{"formula": "amorphous SiO2 with 4.1 OH/nm²", "case": "triethylaluminium adsorbed on a full inhibitor layer of (dimethylamino)trimethylsilane (bound by SiMe3(NMe2) + H* → SiC3H9* + C2H7N; 2.8 per nm²), less one molecule per cell,, 1.45 nm² slab cell, gas phase at 10 Pa", "xc": "transition-state theory on r2SCAN+rVV10", "remark": "not checked against measurements; one patch of a glass that a learned potential made; the slab has a lower form; with estimated vibrations", "log10 of the fractional coverage of physisorbed or chemisorbed intact molecules in equilibrium with the gas at 250 °C, not counting reactions": -5.2}
{"formula": "a-InGaZnO (In:Ga:Zn = 2:1:2)", "case": "Ga atom (bonded to 4 O; to 5 O without the defect; 2.43 Å from the defect) at an O vacancy holding one H (charge +1; as H on metal; the missing O was bonded to 2 In, 1 Ga and 1 Zn; nearest metals Zn at 1.9 Å, In at 2.2 Å, Ga at 2.4 Å, In at 2.6 Å and Zn at 3.1 Å)", "xc": "LAK on r2SCAN geometries", "remark": "such values missed their lab check; a learned potential made the glass", "⁷¹Ga quadrupolar coupling constant C_Q [MHz]": -25.1}
{"formula": "Cu2O(100) with bridging OH at an areal density of 5.6/nm², standing in for copper's native oxide", "case": "reaction O-[C3H9Si]* + MoCl5 → O-MoCl4* + [C3H9Si]Cl at a full inhibitor layer of (dimethylamino)trimethylsilane (bound by SiMe3(NMe2) + H* → SiC3H9* + C2H7N; 2.8 per nm²), lateral cell area: 1.43 nm²", "xc": "optB88-vdW//r2SCAN+rVV10", "remark": "not checked against measurements; an unconfirmed saddle", "apparent barrier (transition state vs. separated reactants) [eV]": 2.10}
{"formula": "gas-phase electron-impact dissociative ionization Hf(NCO) + e⁻ → Hf⁺ + NCO + 2e⁻", "xc": "CCSD(T)//ωB97X-D3(BJ)", "remark": "not checked against measurements; an atom's spin-orbit lowering may be too small", "thermochemical onset at 0 K [eV]": 11.75}
{"formula": "attack of OH⁻ on Si(CH3)3-OSi(OH)3 (a cluster representing a silylated oxide or low-κ dielectric film) that breaks the Si–O bond in water", "case": "extra explicit waters: 3, etchant: 1 M, mechanism: associative", "xc": "ωB97M-V/C-PCM//B3LYP-D4", "remark": "this method missed its lab check", "maximum Gibbs energy rise from the reactants or any minimum to a later transition state at 25 °C [kJ/mol]": 79.2, "common logarithm of the transition-state theory (TST) rate per bond per second in 1 molar etchant at 25 °C": -1.1}
{"formula": "freestanding rutile-type TiO2 (P42/mnm) nanosheet with (100) faces and a thickness of 6 cation layers", "case": "2×2 cell, with 3 × (O replaced by 2 F) on each face per 54 Å² cell", "xc": "r2SCAN+rVV10", "remark": "not checked against measurements", "mean cation Bader charge QB in cation layer 1 from the surface, averaged over the upper and lower faces [e]": 2.35, "mean cation Bader charge QB in cation layer 2 from the surface, averaged over the upper and lower faces [e]": 2.36, "mean cation Bader charge QB in cation layer 3 from the surface, averaged over the upper and lower faces [e]": 2.36}
{"formula": "Ru(0001) (clean surface)", "case": "reaction Ti(NMe2)4 → Ti(NMe2)3* + NMe2* (Ti(NMe2)4 = tetrakis(dimethylamido)titanium), 1.01 nm² slab cell, gas phase at 10 Pa", "xc": "transition-state theory on optB88-vdW//r2SCAN+rVV10", "remark": "r2SCAN+rVV10 missed its lab check on sticking probabilities; crowded by its periodic images; with estimated vibrations", "log k (base 10, k in s⁻¹) for the surface reaction from the adsorbed state at 250 °C": 6.8}
{"formula": "W", "sg": "No. 229", "case": "W-site Ag impurity at the screw dislocation (b = 1/2⟨111⟩), Burgers vector b = 1/2⟨111⟩, ξ = ⟨111⟩, linear defect density of 1 per 8.2 Å", "xc": "PBEsol", "remark": "the same calculation in r2SCAN missed its lab check", "binding energy to the dislocation (positive = attractive) [eV]": 1.04}
{"formula": "Y2O3(111) (bixbyite phase, hydroxylated, 3.1 μ-OH/nm²) + 0.5 adsorbed HF/nm²", "case": "lateral cell area of 1.94 nm²", "xc": "r2SCAN+rVV10", "highest occupied state of the slab's upper half relative to the vacuum level [eV]": -5.22, "lowest unoccupied state in the upper half of the slab, referenced to the vacuum level [eV]": -1.03}
{"formula": "β-Ga2O3", "sg": "C2/m", "case": "Sn migration by the vacancy mechanism, path: the lowest for long-range travel along one line, on Ga's site, paired with a vacancy of Ga, charge -2", "xc": "HSE06", "remark": "depends on the cell's size; not checked against measurements", "minimum eigenvalue of ΔPij = Pij(saddle) − ⟨Pij(ground state)⟩, averaged over orientations, P being the elastic dipole tensor (positive for expansion) [eV]": -4.0, "second-largest eigenvalue of the migration dipole tensor P_sad − ⟨Pgs⟩, ground state averaged over its orientations, positive sign for dilation [eV]": 4.5, "max. principal value of the migration dipole tensor, transition state minus orientational average of the ground state (> 0 for expansion) [eV]": 15.2}
{"formula": "amorphous Ga-Zn oxide (Ga:Zn = 1:1)", "case": "O atom (bonded to 2 Ga and 1 Zn at 1.84 to 2.02 Å), defect-free, quenched sample 2", "xc": "r2SCAN with semicore states", "remark": "such values missed their lab check; a learned potential made the glass", "¹⁷O quadrupolar coupling constant C_Q [MHz]": 5.34}
{"formula": "amorphous MoO3 slab with a surface OH density of 4.1 per nm², modeling the native oxide on molybdenum", "case": "tetrakis(tert-butoxo)hafnium adsorbed, lateral cell area: 1.46 nm²", "xc": "rev-vdW-DF2//r2SCAN+rVV10", "remark": "not checked against measurements; one patch of a glass that a learned potential made", "molecular adsorption energy, E(surface + molecule) − E(surface) − E(molecule) [eV]": -1.07}
{"formula": "bare Ru(0001) versus methylated amorphous SiO2 (a model of SiOCH), with 2.8 Si-CH3 and 1.4 OH per nm²", "case": "initial uptake of bis(ethylcyclopentadienyl)ruthenium after the inhibitor pentanenitrile (100 Pa; a full layer wherever it stays), precursor at 10 Pa", "xc": "transition-state theory on rev-vdW-DF2//r2SCAN+rVV10 (no better than guessing on published processes)", "remark": "this method missed its lab check on sticking probabilities; first steps on ideal surfaces, not a film's selectivity; one patch of a glass that a learned potential made; the limits are for a further step that takes 1 s or no time; the slab may have a lower form; this approach missed its lab check on selectivity; uptake on Ru(0001) is rough; uptake on SiOCH may be too high", "lower bound on log10 of the ratio of uptake rates, Ru(0001) to SiOCH, at 150 °C": 13.0, "upper limit of the common logarithm of the uptake rate on Ru(0001) divided by that on SiOCH, 150 °C": 16.0}
{"formula": "gas-phase dissociation guan → (CH3)2NC(N)NCH(CH3)2 + iPr", "case": "parent molecule: the neutral radical of the N,N'-diisopropyl-2-dimethylamidoguanidinato ligand", "xc": "r2SCAN-D4//ωB97X-D3(BJ)", "remark": "not checked against measurements", "dissociation energy at 0 K [eV]": 2.74}
{"formula": "the gas-phase reaction WF3(OH)3 → WF3(OH)2 + OH", "xc": "a collision-limit estimate on ωB97M(2)//PBE0-D3(BJ)", "remark": "not checked against measurements", "upper bound on log10(k∞/s⁻¹) at 200 °C": -21.4, "upper bound on log10(k∞/s⁻¹) at 300 °C": -14.4, "upper bound on log10(k∞/s⁻¹) at 400 °C": -9.6}
{"formula": "ZnO:Mg (16.7 cat%), layered hexagonal structure with the layers fixed flat", "case": "fully relaxed, single Zn40Mg8O48 SQS", "xc": "HSE06 on r2SCAN+rVV10 geometries", "remark": "not checked against measurements", "energy referenced to the wurtzite polymorph [meV per formula unit]": 100.7}
{"formula": "a free-standing (11-20) film of 3 cation layers cut from wurtzite (P63mc) ZnO", "case": "bare", "xc": "HSE06 on r2SCAN+rVV10 geometries", "remark": "not checked against measurements; the k-mesh can miss a band edge", "average ionization potential of the two surfaces [eV]": 6.90, "electron affinity averaged over both surfaces [eV]": 3.71, "calculated VBM–CBM gap (counting any surface states) [eV]": 3.2}
{"formula": "reaction Al(CH3)3Cl* + TiCpCl2* → Ti(CH3)CpCl2* + Al(CH3)2Cl* on Al-terminated γ-TiAl(110)", "xc": "optB88-vdW//rev-vdW-DF2", "remark": "this method puts whole depositions too far uphill", "reaction energy with each species adsorbed separately [eV]": 0.16}
{"formula": "the gas-phase reaction [VEt4]2 → 2 VEt4", "xc": "r2SCAN-D4//PBE0-D3(BJ)", "remark": "not checked against measurements; a ground state's spin is unsure; a species has a lower, rearranged form; the dimer is a loose pair", "ΔH_298K of dissociation [kJ/mol]": 10.2}
{"formula": "β-Si3N4", "sg": "No. 176", "case": "hafnium-for-silicon substitution (HfSi), neutral defects, 1 × 10²⁰ cm⁻³, directionally averaged", "xc": "r2SCAN + T-matrix and Boltzmann transport", "remark": "this method missed its lab check; this method makes the pure crystal's conductivity far too high", "added lattice thermal resistivity Δ(1/κL) at 300 K [m K/kW]": 13}
{"formula": "amorphous Al2O3 with 7.2 OH/nm²", "case": "MoCl5 adsorbed on a full inhibitor layer of butylsilane (bound by SiH3(nBu) + H* → SiC4H11* + H2; 2.7 per nm²), lateral cell area: 1.11 nm²", "xc": "r2SCAN+rVV10", "remark": "not checked against measurements; one patch of a glass that a learned potential made; the slab has a lower form", "molecular adsorption energy, E(surface + molecule) − E(surface) − E(molecule) [eV]": -1.05}
{"formula": "gas-phase reaction Pd(MeCp)2 → Pd(MeCp) + MeCp", "xc": "r2SCAN-D4//PBE0-D3(BJ)", "remark": "not checked against measurements; a ground state's spin is unsure", "bond-breaking enthalpy at 298 K [kJ/mol]": 257.0}
{"formula": "gas-phase reaction Bi(SiMe3)3 → Bi(SiMe3)2 + SiMe3", "xc": "CCSD(T)//PBE0-D3(BJ)", "remark": "not checked against measurements", "bond-breaking enthalpy at 298 K [kJ/mol]": 240.2}
{"formula": "the reaction Al(CH3CH(CH2)CH3)2Cl* → Al(CH3CH(CH2)CH3)2* + Cl* on Al-terminated Al3Ta(110)", "xc": "optB88-vdW//rev-vdW-DF2", "remark": "this method puts whole depositions too far uphill; a pose with a barely broken bond is lower", "reaction energy with each species adsorbed separately [eV]": 0.36}